[r2SCAN + spin-orbit coupling] dicalcium hexaborate (space group P21/c): hole-band spin splitting = 0.00 meV, coefficient α of the SOC-induced valence-band spin splitting = 0.00 eV Å, CB spin splitting = 0.00 meV, conduction-band spin-splitting constant α = 0.00 eV Å